DFT results

crystal	system	theory	remark	0 K dissociation energy [eV]
gas-phase dissociation HfCpCl⁻ → HfCp + Cl⁻	-	ωB97M-V//ωB97X-D3(BJ)	not checked against measurements	2.53
gas-phase dissociation NBr3⁻ → NBr2⁻ (as loosely held pieces) + Br	-	ωB97M-V//ωB97X-D3(BJ)	not checked against measurements	1.24
gas-phase dissociation Hthd⁻ → (CH3)3CC(OH)CHCO⁻ (rearranged) + tBu	parent molecule: 2,2,6,6-tetramethyl-3,5-heptanedione (enol)	ωB97M-V//ωB97X-D3(BJ)	not checked against measurements; more diffuse functions might bind the anion more; the ion is at best metastable; a dipole-bound anion wouldn't show in this basis	0.75
gas-phase dissociation GeCl2(NEtMe)⁻ → GeCl2 + NEtMe⁻	-	ωB97M-V//ωB97X-D3(BJ)	not checked against measurements	3.64
gas-phase dissociation MnCpF⁻ → MnF⁻ + Cp	-	ωB97M-V//ωB97X-D3(BJ)	not checked against measurements; a ground state's spin is unsure; the ion may have a lower form	2.16
H⁻ formation from gas-phase ZnH(CF3)⁻ by neutral loss of Zn(CF3)	-	ωB97M-V//ωB97X-D3(BJ)	not checked against measurements	2.91
gas-phase dissociation ZrCl(NMe2)2⁺ → Zr(NMe2)2⁺ + Cl	-	ωB97M-V//ωB97X-D3(BJ)	not checked against measurements	5.00
removal of a neutral NH2 fragment from RhF(NH2)⁺ in vacuum to leave RhF⁺	-	ωB97M-V//ωB97X-D3(BJ)	not checked against measurements; a ground state's spin is unsure	2.69
gas-phase dissociation GeH2Et⁻ → GeHEt + H⁻	-	ωB97M-V//ωB97X-D3(BJ)	not checked against measurements	3.03
gas-phase dissociation P(tBu)Cl2⁻ → PCl2 + tBu⁻	-	ωB97M-V//ωB97X-D3(BJ)	not checked against measurements	3.65
gas-phase reaction TiF4(C2H4)⁻ (weakly bound complex) → TiF3(C2H4)⁻ + F	-	ωB97M-V//ωB97X-D3(BJ)	not checked against measurements	5.05
removal of one neutral AsH3 fragment from the free HfF4(AsH3)⁻ ion to leave HfF4⁻	-	ωB97M-V//ωB97X-D3(BJ)	not checked against measurements	0.15
ZrCl2⁻ + H dissociation channel of isolated ZrHCl2⁻	-	ωB97M-V//ωB97X-D3(BJ)	not checked against measurements; a ground state's spin is unsure	2.86
reaction PH2(SiH3)⁺(g) → PH2(g) + SiH3⁺(g)	-	ωB97M-V//ωB97X-D3(BJ)	not checked against measurements	2.03
removal of a neutral OH fragment from Hf(OH)2⁺ in vacuum to leave Hf(OH)⁺	-	ωB97M-V//ωB97X-D3(BJ)	not checked against measurements; spin-contaminated	5.37
gas-phase dissociation InMe(vinyl)⁺ → In(vinyl) + CH3⁺	-	ωB97M-V//ωB97X-D3(BJ)	not checked against measurements	4.94
gas-phase fragmentation of BCl(NH2)⁺ to Cl⁺ and neutral B(NH2)	-	ωB97M-V//ωB97X-D3(BJ)	not checked against measurements	9.93
gas-phase dissociation TaCl5(py)⁺ → TaCl4(py) + Cl⁺	py: pyridine	ωB97M-V//ωB97X-D3(BJ)	not checked against measurements	7.13
gas-phase dissociation Ti(NMe2)2⁻ → Ti(NMe2) + NMe2⁻	-	ωB97M-V//ωB97X-D3(BJ)	not checked against measurements; a ground state's spin is unsure	3.38
H⁻ formation from gas-phase GaH2(NH2)⁻ by neutral loss of GaH(NH2)	-	ωB97M-V//ωB97X-D3(BJ)	not checked against measurements; the ion is at best metastable	2.52
gas-phase dissociation MoCl4(OMe)⁻ → MoCl3(OMe) + Cl⁻	-	ωB97M-V//ωB97X-D3(BJ)	not checked against measurements	2.46
the gas-phase dissociation SiCl2(OH)2⁺ → SiCl(OH)2 + Cl⁺	-	ωB97M-V//ωB97X-D3(BJ)	not checked against measurements	6.99
the gas-phase dissociation Fe(C2Me2)(CO)3⁺ → Fe(C2Me2)(CO)2 + CO⁺	C2Me2: 2-butyne	ωB97M-V//ωB97X-D3(BJ)	not checked against measurements; the double hybrid and the other functionals disagree; far from the other functionals; a ground state's spin is unsure	8.63
gas-phase dissociation GaMe(NCO)⁻ → GaMe + NCO⁻	-	ωB97M-V//ωB97X-D3(BJ)	not checked against measurements	1.29
S + Br⁻ dissociation channel of gas-phase SBr⁻	-	ωB97M-V//ωB97X-D3(BJ)	not checked against measurements	1.78
the gas-phase dissociation WCl5(SH)⁺ → WCl5 + SH⁺	-	ωB97M-V//ωB97X-D3(BJ)	not checked against measurements	2.38
gas-phase dissociation SiMe3(dmp)⁺ (rearranged) → SiMe3 + dmp⁺ (rearranged)	dmp: 3-dimethylaminopropyl	ωB97M-V//ωB97X-D3(BJ)	not checked against measurements	1.59
the gas-phase dissociation TiCl(NH2)3⁺ → Ti(NH2)3 + Cl⁺	-	ωB97M-V//ωB97X-D3(BJ)	not checked against measurements	8.67
gas-phase dissociation RuCp⁻ → Ru⁻ + Cp	-	ωB97M-V//ωB97X-D3(BJ)	not checked against measurements; a ground state's spin is unsure; an atom's spin-orbit lowering may be too small	2.86
the gas-phase dissociation HfCl3(OtBu)⁻ → HfCl2(OtBu) + Cl⁻	-	ωB97M-V//ωB97X-D3(BJ)	not checked against measurements	2.35
gas-phase dissociation MoCp2Me⁻ → MoCp2 + CH3⁻	-	ωB97M-V//ωB97X-D3(BJ)	not checked against measurements	2.39
the gas-phase dissociation Ir(O)H⁺ → IrH + O⁺	-	ωB97M-V//ωB97X-D3(BJ)	not checked against measurements	8.93